Computed values

When the (001) surface of BaAsF in Cmcm (8.7 Å film) is calculated with SevenNet-l3i5 (machine-learned potential), the surface energy is 0.27 J/m2. When KRbSbScTe4 in P2/m, no. 10 is calculated with BLYP (remark: doubtful: it includes the strain energy of another functional's geometry), the formation energy is -0.91 eV/atom. When AuBi in Fddd is calculated with PBEsol, the computed band gap is 0.00 eV. When Ca2F8Rh(001) in C2/m, no. 12 (8.5 Å film) is calculated with r2SCAN, the surface energy is 0.52 J/m2. We ran PBEsol on CaCu2Si in P63/mmc and found that its volume is 17.4 Å³/atom. When a fluorine-on-oxygen substitution (next to 3 Hf) in HfO3Pb in P-1, no. 2 (1 in 18) is calculated with WC (remark: doubtful: it includes the strain energy of another functional's geometry), the substitution energy is 0.94 eV. When Pd substituting for Ni (site 2 of 4) in RhCo5Ni4 in P1 (1 in 12) is calculated with r2SCAN, the substitution energy is 0.27 eV. We ran r2SCAN+SOC on a neutral lutetium vacancy defect (site 2 of 2) in CaLu2Po4 in P2/m, no. 10 (28-atom cell, from the pure elements) (remark: doubtful: it includes the strain energy of another functional's geometry) and found that its formation energy is 3.12 eV. We ran LDA on a sulfur-on-bromine substitution (next to 1 Li) in Br3LiSn in P-1, no. 2 (1 in 18) and found that its net spin moment of the cell is 1 μB and its largest spin moment on one atom is 0.287 μB. When the (110) surface of Ca3MgIn4 in P4/mmm (13.1 Å film) is calculated with r2SCAN (remark: doubtful: the cell's symmetry or starting geometry may have kept it from a lower structure), the surface energy is 0.61 J/m2. Experimentally, ZnGa2O4 (Fd-3m) has a = 8.34 Å (H1_1 (spinel type), diffraction). When spinel ZnGa2O4 in Fd-3m is calculated with r2SCAN, the lattice constant a is 8.328 Å. We ran HSE06 on CaSn2 in R-3m, no. 166 and found that its density of states within about 0.4 eV of the Fermi level is 0.155 states/eV per atom. We ran rMS-RPBEl on a tin-on-indium substitution in InPd2S3 in P-3m1, no. 164 (1 in 6) and found that its density of states within about 0.4 eV of the Fermi level is 0.405 states/eV per atom. We ran revM06 on Br6CaNa2Sn in R3, no. 146 and found that its computed widest gap near the Fermi level is 5.829 eV and its computed gap between filled and empty levels is 5.829 eV. When a (11-20) thin film of CsF6Pt (about 8 Å thick (on the ordered crystal's own axes), with Br for the outermost F) is calculated with HSE06, the computed band gap is 0.00 eV. When a neutral V vacancy in Ag2AuVS4 in I-42m (32-atom cell) is calculated with PBEsol+DMFT, the largest lasting moment of a d shell in the paramagnet is 0.092 μB and the largest instantaneous moment of a d shell is 1.770 μB. We ran optB88-vdW on a 2D form of PtSe4Sn in C2/m, no. 12 (1 layer) and found that its ionization potential is 5.64 eV. We ran r2SCAN on BiMg5(10-10) in P-62m, no. 189 (4.8 Å film) (remark: doubtful) and found that its density of states within about 0.2 eV of the Fermi level is 0.717 states/eV per atom. When a 2D form of ScSe3Si in R-3, no. 148 (2 layers) is calculated with LDA, the ionization potential is 6.34 eV. We ran rMS-RPBEl on a copper-on-magnesium substitution (site 2 of 2) in ordered Mg0.4Cd0.4Hg0.2S in P1, no. 1 (1 in 6) and found that its net spin moment of the cell is 0.998 μB and its largest spin moment on one atom is 0.408 μB. We ran SevenNet-0 (machine-learned potential) on Ag2Al7 in P-31m, no. 162 and found that its elastic constant C44 is 16.05 GPa, its Poisson's ratio (Hill average) is 0.418, its longitudinal speed of sound in a polycrystal is 4.579 km/s, its transverse speed of sound in a polycrystal is 1.723 km/s and its elastic Debye temperature is 227.8 K. We ran TM on GaAl5As4Sb2 in P2 (remark: doubtful: it includes the strain energy of another functional's geometry) and found that its formation energy is -0.25 eV/atom. When BaO8RuV2(10-10) in P-3m1, no. 164 (4.8 Å film) is calculated with r2SCAN, the electron affinity is 5.08 eV. When CsHSe in P21/m is calculated with LDA, the hole mass (harmonic mean over directions) is 0.879 m_e.